Computed values

We ran PBEsol on a sheet of Mo2Se2STe and found that its mixing energy relative to isostructural Mo2S3Te and Mo2Se3Te sheets is 6.666 meV per atom.